Calculated properties

germanium (100)-(2×1) surface passivated with one OH and one H per dimer, OH groups in a line on one side of the dimer row, reaction O-H* + TiCl4 → O-TiCl3* + HCl (first ligand exchange), lateral cell area of 1.28 nm² by HSE06-D3(BJ)//r²SCAN+rVV10 (remark: r2SCAN+rVV10 missed its lab check on barriers) => barrier height referenced to the adsorbed state 0.70 eV, TS energy vs. separated reactants -0.59 eV, reverse barrier from the adsorbed products 0.40 eV, overall activation energy, largest rise from any state to a later one, with desorption included 0.70 eV
diamond(110) surface, elsewhere covered by H, reaction NH2* → NH* + H* (decomposition of an adsorbed fragment; the group's H moves to a surface C atom that is bonded to its site) at two bonded surface atoms (C-NH2 and bare C), lateral cell size 1.07 nm² by HSE06-D3(BJ)//r²SCAN+rVV10 with a CCSD(T) cluster correction (remark: r2SCAN+rVV10 missed its lab check on barriers) => E_a 1.81 eV, backward energy barrier 1.86 eV
amorphous-phase SiO₂, θ(F) = 4.1 nm⁻², etch step (*O)SiF3 + CF3(g) → *O• + SiF3(CF3)(g) (CF3• breaking the last Si-O back bond, from the Si side; once the site has reacted with 2 HF), four-coordinate silicon site, initial bond distances 1.56, 1.57 and 1.57 Å to fluorine and 1.60 Å to oxygen, 1.45 nm² cell by HSE06-D3(BJ)//r²SCAN+rVV10 (remark: this method missed its lab check on barriers; a lower path may exist; one patch of a glass that a learned potential made; one site of one small amorphous model; semilocal DFT tends to lower or remove radicals' barriers; the surface is metastable, as it has a lower form) => E(TS) − E(adsorbed state) 3.38 eV, E_TS relative to the separated reactants 3.25 eV
amorphous TeO2, reaction Te-O + NH3 → Te-NH2 + H-O of one molecule with one Te-O bond, mean over 3 typical bonds by r²SCAN on r²SCAN+rVV10 geometries (remark: barely checked against measurements; a learned potential made the glass; probably about 0.2 eV too low, to judge by coupled cluster on molecules; many such bonds gave no path; at some sites the attacked bond doesn't fully break; at some sites a higher saddle may lie on the way; at some sites it includes the molecule's move from another atom, where it may react more easily) => E_a (from the molecule's lowest state next to the bond) 1.78 eV
clean AlAs(110), reaction PH2C(CH3)3(g) → PHC(CH3)3* + H* (dissociative adsorption; PHC(CH3)3 goes to the Al atom and H to the As atom) at two bonded surface atoms (bare Al and bare As), 1.36 nm² cell by r²SCAN+rVV10 (remark: this method missed its lab check on barriers) => E_act (adsorbed reactants → TS) 1.48 eV, energy of the transition state with respect to the infinitely separated reactants 0.06 eV, backward energy barrier 0.60 eV
bare a-Al₂O₃, etch step (*Cl)(*O)(*OH)2AlCl2 → the surface without it + AlCl3(g) (AlCl3 leaving; once the site has reacted with 3 HCl), at the Al that starts bonded to O at 1.87, O at 1.94, O at 1.99, Cl at 2.25, Cl at 2.35 and Cl at 2.43 Å, whose 1.94 Å bond breaks, whose 1.87 Å bond breaks, whose 1.99 Å bond breaks, 1.11 nm² cell by rev-vdW-DF2//r²SCAN+rVV10 (remark: not checked against measurements; a higher saddle may lie on the way; it's only for a move to another site; one patch of a glass that a learned potential made; the saddle covers only part of the step; the saddle may be that of another motion) => energy barrier measured from an intermediate state 1.19 eV, back-reaction barrier from an intermediate 0.73 eV, overall activation energy (maximum energy rise from any state to any later state, desorption included) 3.03 eV
otherwise clean InN(10-10), reaction Ga(CH3)2* → GaCH3* + CH3* (decomposition of an adsorbed fragment; the group's CH3 moves to a surface In atom that is three or more bonds from its site, and its Ga atom bonds to a surface N atom that is two bonds from its site) at two bonded surface atoms (In-H and N-Ga(CH3)2), 1.61 nm² cell by RPBE//r²SCAN+rVV10 (remark: r2SCAN+rVV10 missed its lab check on barriers) => E_a 0.48 eV, activation energy for the back reaction 0.63 eV
β-Si₃N₄(0001) slab with 6.0 NH₂ and 6.0 NH surface sites per nm², reaction N-H* + SnMe4 → N-SnMe3* + CH4 (first ligand exchange), lateral cell size 1.50 nm² by HSE06-D3(BJ)//r²SCAN+rVV10 with a CCSD(T) cluster correction (remark: r2SCAN+rVV10 missed its lab check on barriers) => E_act (adsorbed reactants → TS) 2.03 eV, energy of the transition state with respect to the infinitely separated reactants 1.48 eV, reverse barrier from the adsorbed products 2.45 eV, overall activation energy (maximum energy increase from any state to any later state, including desorption) 2.03 eV